GGA-PBEsol predicts that the band of the O-H stretch of hydrogen-bonded OH bonded to Si (one mode per cell) at the reacting site after the step O-H* + O-MoOCl3* → (O)2MoOCl2* + HCl (earlier: MoOCl4 binds at O-H and loses Cl as HCl) on a-SiO2 terminated by OH at an areal density of 4.1 nm⁻² (supercell cross-section 1.5 nm²) (remark: such values missed their lab check in r2SCAN+rVV10; one small patch, and a learned potential made the glass; another conformer than in r2SCAN+rVV10; the product may have lower forms) has a harmonic frequency of 3267 cm⁻¹.